{"formula": "vacuum-separated Hf₀.₅Zr₀.₅O₂ (111) slab containing 5 cation planes and constructed from the nonpolar orthorhombic structure (space group Pbcn)", "case": "indexed on a 4.9 × 5.7 × 5.2 Å cell, Hf and Zr in alternate planes, at -1.5% biaxial strain, bare", "xc": "r2SCAN+rVV10", "remark": "not checked against measurements; it may have no barrier to the lower form; only metastable; the k-mesh can miss a band edge", "ionization potential of the positively poled surface [eV]": 7.24, "ionisation energy I of the surface with negative bound charge [eV]": 7.13, "χ (P⁺ surface) [eV]": 3.11, "E_vac − E_CBM at the negative polar face [eV]": 3.00, "calculated E_gap (counting any surface states) [eV]": 4.13}